crystal & symmetry & system & method & result \\
\hline
rhombohedral RuCo2Ni2Si10 & R3m, no. 160 & -2.4% isotropic strain within the (0001) plane & PBEsol & volume 12.7 Å³ per atom \\
CsRbPtH4 & I-4m2 & +1% uniaxial strain along [100] & r²SCAN & volume 22.8 Å³ per atom \\
La5Cd2Sn & I4/mcm & -2.4% biaxial strain in the (001) plane & PBEsol & density of states within about 0.4 eV of the Fermi level 1.318 states/eV per atom; energy relative to the unstrained cell 7.117 meV/atom; mean in-plane stress, positive in tension -1.557 GPa \\
BaRa2Al3Si3H3 & R3 & - & PET-MAD-S 1.6 (machine-learned potential) & bulk modulus 46 GPa \\
tetragonal V7Pd9 & I4/mmm, no. 139 & - & r²SCAN & density 9.746 g/cm³; mean distance to the nearest neighbour 2.674 Å; lattice constant a 7.582 Å; lattice constant c 7.792 Å; mean distance from the V site to its 12 nearest neighbours 2.702 Å \\
trigonal CsPdO6Br & P312, no. 149 & +1.5% isotropic strain within the (11-20) plane & HSE06 & calculated band gap 3.20 eV \\
tetragonal BeCd3Te4 & I-42m, no. 121 & sheared by +2.25% between the [100] and [001] axes & PET-MAD-S 1.6 (machine-learned potential) & energy relative to the unstrained cell 1.094 meV/atom; shear stress 0.516 GPa \\
monoclinic WTaSiGe3 & C2, no. 5 & - & PET-OMat-S (machine-learned potential) & volume 15.5 Å³ per atom \\